First-principles data

We ran ωB97M-V/SMD//B3LYP-D4 on the first transition state in the aqueous oxidation of the Ge-Ge bond of GeH(OH)2-GeH3 (a cluster model of germanium) by H2SO5 (3 further explicit waters, etchant at 1 mol/L, its parts already together, multistep oxidation; at this point: Ge-O forms) and found that its Ge-Ge Wiberg bond order (bond to the leaving group) is 0.94, its intrinsic atomic orbital charge on the central Ge is 1.03 e and its intrinsic atomic orbital charge on the leaving Ge is 0.31 e. When the first intermediate in the aqueous cleavage of the Ge-Ge bond of GeH2(GeH3)-GeH3 (a cluster model of germanium) by F⁻ (2 further explicit waters, etchant at 1 mol/L, direct path with no adduct; at this point: with the bond broken and a new group on the center) is calculated with ωB97M-V/SMD//B3LYP-D4, the Ge-Ge Wiberg bond order (bond to the leaving group) is 0.12, the intrinsic atomic orbital charge on the central Ge is 0.63 e, the intrinsic atomic orbital charge on the leaving Ge is -0.30 e and the Ge-F Wiberg bond order (new bond) is 0.43. We ran ωB97M-V/SMD//B3LYP-D4 on the first transition state in the aqueous cleavage of the Ge-Ge bond of Ge(OH)-Ge at a corner of a ten-atom cage cut from germanium and capped with H, as on a (111) face (a cluster model of germanium) by HF2⁻ (3 further explicit waters, etchant at 1 mol/L, associative path; at this point: Ge-F forms and H transfer) and found that its Ge-Ge Wiberg bond order (bond to the leaving group) is 0.87, its intrinsic atomic orbital charge on the central Ge is 0.56 e, its intrinsic atomic orbital charge on the leaving Ge is 0.04 e and its Ge-F Wiberg bond order (forming bond) is 0.20. We ran ωB97M-V/SMD//B3LYP-D4 on the second transition state in the aqueous oxidation of the Ge-Ge bond of GeH2(OH)-GeH3 (a cluster model of germanium) by H2O2 with HF (3 further explicit waters, etchant at 1 mol/L, its parts already together, multistep oxidation; at this point: Ge-F forms, Ge-O forms, Ge-Ge breaks, O-O breaks and H transfer) (remark: probably too high, as this functional overestimates saddles with a long O-O bond) and found that its Ge-Ge Wiberg bond order (bond to the leaving group) is 0.67, its intrinsic atomic orbital charge on the central Ge is 0.79 e and its intrinsic atomic orbital charge on the leaving Ge is 0.35 e. When the first intermediate in the aqueous cleavage of the Ge-Ge bond of Ge(OH)2-Ge on an edge of a ten-atom cage cut from germanium and capped with H, as on a (100) face (a cluster model of germanium) by HF2⁻ (3 further explicit waters, etchant at 1 mol/L, associative path; at this point: adduct) is calculated with ωB97M-V/SMD//B3LYP-D4, the Ge-Ge Wiberg bond order (bond to the leaving group) is 0.92, the intrinsic atomic orbital charge on the central Ge is 0.98 e, the intrinsic atomic orbital charge on the leaving Ge is 0.02 e and the Ge-F Wiberg bond order (new bond) is 0.45. When the first transition state in the aqueous cleavage of the Ge-Ge bond of Ge(GeH3)(OH)2-GeH3 (a cluster model of germanium) by HF2⁻ (2 further explicit waters, etchant at 1 mol/L, direct path with no adduct; at this point: Ge-F forms and Ge-Ge breaks) is calculated with ωB97M-V/SMD//B3LYP-D4, the Ge-Ge Wiberg bond order (bond to the leaving group) is 0.10, the intrinsic atomic orbital charge on the central Ge is 1.34 e, the intrinsic atomic orbital charge on the leaving Ge is -0.40 e and the Ge-F Wiberg bond order (forming bond) is 0.55. When the second transition state in the aqueous oxidation of the Ge-Ge bond of GeH-Ge at a corner of a ten-atom cage cut from germanium and capped with H, as on a (111) face (a cluster model of germanium) by HO2⁻ (3 further explicit waters, etchant at 1 mol/L, multistep oxidation; at this point: Ge-O forms, Ge-Ge breaks, O-O breaks and H transfer) is calculated with ωB97M-V/SMD//B3LYP-D4, the Ge-Ge Wiberg bond order (bond to the leaving group) is 0.54, the intrinsic atomic orbital charge on the central Ge is -0.06 e, the intrinsic atomic orbital charge on the leaving Ge is 0.49 e and the Ge-O Wiberg bond order (forming bond) is 0.20.